Calculated properties

GGA-PBEsol run on Ni3In2Bi2 (space group C2/m), (110) facet, thickness t = 4.0 Å finished: mean density of states in a window of roughly ±0.2 eV centred on EF = 0.735 states/eV per atom
GGA-PBE run on Ti3TaNi2Al6 (space group P2/m), (100) facet, thickness t = 20.2 Å finished: mean density of states in a window of roughly ±0.2 eV centred on EF = 0.715 states/eV per atom
LDA run on MnP-type NiSi (space group Pnma), (100) surface, 15.3 Å film finished: mean density of states in a window of roughly ±0.2 eV centred on EF = 0.401 states/eV per atom
GGA-PBE run on D019 MoCo3, (0001) facet, thickness t = 8.2 Å finished: mean density of states in a window of roughly ±0.2 eV centred on EF = 1.115 states/eV per atom, DOS spin polarization near EF = -35.44 %, largest on-site spin moment = 0.767 μB
GGA-PBEsol run on FeB-type hafnium monosilicide (space group Pnma), (010) facet, thickness t = 9.4 Å (remark: doubtful) finished: mean density of states in a window of roughly ±0.2 eV centred on EF = 0.337 states/eV per atom
GGA-PBEsol run on Ti4AgCu (space group P4/mmm), (110) facet, thickness t = 4.1 Å finished: mean density of states in a window of roughly ±0.2 eV centred on EF = 1.656 states/eV per atom
GGA-PBEsol run on gamma′-TaCo3, (111) facet, thickness t = 10.4 Å finished: mean density of states in a window of roughly ±0.2 eV centred on EF = 1.386 states/eV per atom
PBE+D3(BJ) run on TaSSe (space group P21/m), nanosheet, 1-layer finished: mean density of states in a window of roughly ±0.2 eV centred on EF = 0.494 states/eV per atom
GGA-PBEsol run on rhombohedral Bi (space group R-3m), (0001) surface, 15.5 Å film finished: mean density of states in a window of roughly ±0.2 eV centred on EF = 0.142 states/eV per atom
GGA-PBE run on WMo2N3 (space group P-6m2), (11-20) facet, thickness t = 4.3 Å finished: mean density of states in a window of roughly ±0.2 eV centred on EF = 0.640 states/eV per atom
GGA-PBEsol run on Ti2S2Se (space group P-3m1) (remark: doubtful) finished: mean density of states in a window of roughly ±0.2 eV centred on EF = 0.666 states/eV per atom
GGA-PBEsol run on MgGaN (space group P4/nmm), (100) surface, 6.3 Å film finished: mean density of states in a window of roughly ±0.2 eV centred on EF = 0.176 states/eV per atom
GGA-PBE run on gallium antimonide (space group P4/mmm), (110) facet, thickness t = 11.6 Å finished: mean density of states in a window of roughly ±0.2 eV centred on EF = 0.456 states/eV per atom
GGA-PBE run on Pd2GeSi (space group Pmn21) finished: mean density of states in a window of roughly ±0.2 eV centred on EF = 0.268 states/eV per atom
GGA-PBE run on W2GeSi (space group P-6m2), (11-20) facet, thickness t = 6.3 Å finished: mean density of states in a window of roughly ±0.2 eV centred on EF = 0.436 states/eV per atom
GGA-PBE run on ZrTiGe2Si2 (space group F222), (110) facet, thickness t = 6.6 Å finished: mean density of states in a window of roughly ±0.2 eV centred on EF = 0.500 states/eV per atom
r²SCAN run on NbSiAs (space group P4/nmm), (100) facet, thickness t = 3.5 Å finished: mean density of states in a window of roughly ±0.2 eV centred on EF = 0.737 states/eV per atom
LDA run on YRh2Si2 (space group I4/mmm), (100) facet, thickness t = 6.0 Å finished: mean density of states in a window of roughly ±0.2 eV centred on EF = 0.637 states/eV per atom
GGA-PBEsol run on VNiP (space group F-43m), (110) facet, thickness t = 7.6 Å finished: mean density of states in a window of roughly ±0.2 eV centred on EF = 1.105 states/eV per atom, DOS spin polarization near EF = 47.94 %, largest on-site spin moment = 1.758 μB
WC run on NbMo (space group Cmmm), (010) facet, thickness t = 11.5 Å (remark: doubtful) finished: mean density of states in a window of roughly ±0.2 eV centred on EF = 0.859 states/eV per atom
GGA-PBE run on rocksalt hafnium mononitride, (110) facet, thickness t = 11.3 Å finished: mean density of states in a window of roughly ±0.2 eV centred on EF = 0.454 states/eV per atom
GGA-PBEsol run on TiMo (space group Cmmm), (010) facet, thickness t = 11.6 Å finished: mean density of states in a window of roughly ±0.2 eV centred on EF = 1.210 states/eV per atom
GGA-PBE run on rhombohedral antimony, (11-20) facet, thickness t = 8.8 Å finished: mean density of states in a window of roughly ±0.2 eV centred on EF = 0.223 states/eV per atom
r²SCAN run on PtAgCu2 (space group Pmm2), (110) facet, thickness t = 8.8 Å (remark: doubtful) finished: mean density of states in a window of roughly ±0.2 eV centred on EF = 0.383 states/eV per atom
GGA-PBE run on RuNiAgAl2 (space group I4mm), (110) surface, 8.4 Å film finished: mean density of states in a window of roughly ±0.2 eV centred on EF = 0.455 states/eV per atom
LDA run on rutile vanadium dioxide, (001) facet, thickness t = 4.1 Å finished: mean density of states in a window of roughly ±0.2 eV centred on EF = 0.630 states/eV per atom
LDA run on cubic YSn3, (111) facet, thickness t = 8.0 Å (remark: doubtful) finished: mean density of states in a window of roughly ±0.2 eV centred on EF = 0.483 states/eV per atom
GGA-PBE run on nickel disilicide (space group Fm-3m), (110) facet, thickness t = 7.6 Å finished: mean density of states in a window of roughly ±0.2 eV centred on EF = 0.256 states/eV per atom
optB88-vdW run on NbWS4 (space group Pm) finished: mean density of states in a window of roughly ±0.2 eV centred on EF = 0.453 states/eV per atom
GGA-PBEsol run on Hg (space group Im-3m) finished: mean density of states in a window of roughly ±0.2 eV centred on EF = 0.209 states/eV per atom, average band velocity magnitude at EF = 9.723 10⁵ m/s
GGA-PBE run on FeIr3 (space group Pm-3m), (111) facet, thickness t = 8.7 Å (remark: doubtful) finished: mean density of states in a window of roughly ±0.2 eV centred on EF = 1.315 states/eV per atom
BLYP run on RuNi2Si6 (space group P-3m1) finished: mean density of states in a window of roughly ±0.2 eV centred on EF = 0.251 states/eV per atom